Simulation summary

formula & space group & functional & remark & result \\
\hline
Y6WS12 & R-3 & PET-OMAD-S (machine-learned potential) & - & single-crystal elastic constant C44 30.52 GPa; ν$_H$ 0.318; longitudinal sound speed in the polycrystalline material 4.792 km/s; polycrystalline shear wave velocity 2.477 km/s; Debye temperature Θ$_D$ from the average sound velocity 293.0 K \\
D022-MgAl$_3$ & - & PET-OMat-S (machine-learned potential) & - & single-crystal elastic constant C44 31.54 GPa; ν$_H$ 0.289; longitudinal sound speed in the polycrystalline material 6.450 km/s; polycrystalline shear wave velocity 3.512 km/s; Debye temperature Θ$_D$ from the average sound velocity 446.9 K \\
copper(II) carbodiimide & R$\bar{3}$m & PET-OMAD-S (machine-learned potential) & - & single-crystal elastic constant C44 16.74 GPa; ν$_H$ 0.420; longitudinal sound speed in the polycrystalline material 5.776 km/s; polycrystalline shear wave velocity 2.146 km/s; Debye temperature Θ$_D$ from the average sound velocity 338.7 K \\
Ca$_6$SO$_2$Cl$_6$ & P$\bar{3}$1m & SevenNet-l3i5+D3(BJ) (machine-learned potential) & - & single-crystal elastic constant C44 9.61 GPa; ν$_H$ 0.300 \\
Ti$_3$Mn$_2$Pd & P4/mmm & MACE-MPA-0 (machine-learned potential) & - & single-crystal elastic constant C44 54.42 GPa; ν$_H$ 0.326; longitudinal sound speed in the polycrystalline material 5.776 km/s; polycrystalline shear wave velocity 2.933 km/s; Debye temperature Θ$_D$ from the average sound velocity 406.9 K \\
Rh$_4$CuAl$_5$ & P4/mmm & PET-OMat-S (machine-learned potential) & - & single-crystal elastic constant C44 103.9 GPa; ν$_H$ 0.291; longitudinal sound speed in the polycrystalline material 6.096 km/s; polycrystalline shear wave velocity 3.309 km/s; Debye temperature Θ$_D$ from the average sound velocity 461.8 K \\
Pd12CoSn3 & P4/mmm & MACE-MPA-0 (machine-learned potential) & - & single-crystal elastic constant C44 72.45 GPa; ν$_H$ 0.333; longitudinal sound speed in the polycrystalline material 4.517 km/s; polycrystalline shear wave velocity 2.261 km/s; Debye temperature Θ$_D$ from the average sound velocity 298.8 K \\
Ta$_3$WSe$_6$ & R3 & PET-OMAD-S (machine-learned potential) & - & single-crystal elastic constant C44 109.9 GPa; ν$_H$ 0.292; longitudinal sound speed in the polycrystalline material 4.502 km/s; polycrystalline shear wave velocity 2.442 km/s; Debye temperature Θ$_D$ from the average sound velocity 301.4 K \\
KBiSn$_2$O$_6$ & R3 & MACE-MPA-0 (machine-learned potential) & - & single-crystal elastic constant C44 57.76 GPa; ν$_H$ 0.265; longitudinal sound speed in the polycrystalline material 5.091 km/s; polycrystalline shear wave velocity 2.879 km/s; Debye temperature Θ$_D$ from the average sound velocity 395.2 K \\
YFeIn$_5$ & P4/mmm & PET-OMat-S (machine-learned potential) & not the ground state & single-crystal elastic constant C44 31.21 GPa; ν$_H$ 0.238; longitudinal sound speed in the polycrystalline material 3.468 km/s; polycrystalline shear wave velocity 2.034 km/s; Debye temperature Θ$_D$ from the average sound velocity 235.7 K \\
Mo$_3$CrAl$_2$C$_2$ & P3m1 & SevenNet-0 (machine-learned potential) & - & single-crystal elastic constant C44 36.86 GPa; ν$_H$ 0.365; longitudinal sound speed in the polycrystalline material 5.840 km/s; polycrystalline shear wave velocity 2.690 km/s; Debye temperature Θ$_D$ from the average sound velocity 385.3 K \\
MgZrCuRh & P-42m & MACE-MPA-0 (machine-learned potential) & - & single-crystal elastic constant C44 45.82 GPa; ν$_H$ 0.345; longitudinal sound speed in the polycrystalline material 4.600 km/s; polycrystalline shear wave velocity 2.238 km/s; Debye temperature Θ$_D$ from the average sound velocity 292.6 K \\
In$_4$NAs$_3$ & P3m1 & PET-OMat-S (machine-learned potential) & - & single-crystal elastic constant C44 21.75 GPa; ν$_H$ 0.310; Vickers hardness (empirical model) 3.594 GPa; longitudinal sound speed in the polycrystalline material 3.939 km/s; polycrystalline shear wave velocity 2.068 km/s; Debye temperature Θ$_D$ from the average sound velocity 232.3 K \\
Ti5Co4Ag & P4/mmm & EAM (force field) & doubtful: it relaxed to a cell whose proportions differ from the given one's by over 8% & single-crystal elastic constant C44 79.07 GPa; ν$_H$ 0.360; longitudinal sound speed in the polycrystalline material 5.291 km/s; polycrystalline shear wave velocity 2.473 km/s; Debye temperature Θ$_D$ from the average sound velocity 336.8 K \\
TiMo$_2$Si$_3$C$_6$ & P3m1 & PET-OMat-S (machine-learned potential) & - & single-crystal elastic constant C44 37.19 GPa; ν$_H$ 0.344; longitudinal sound speed in the polycrystalline material 7.735 km/s; polycrystalline shear wave velocity 3.771 km/s; Debye temperature Θ$_D$ from the average sound velocity 554.7 K \\
Fe$_5$Co$_3$ & I4/mmm & EAM (force field) & - & single-crystal elastic constant C44 126.2 GPa; ν$_H$ 0.327; longitudinal sound speed in the polycrystalline material 5.813 km/s; polycrystalline shear wave velocity 2.948 km/s; Debye temperature Θ$_D$ from the average sound velocity 436.4 K \\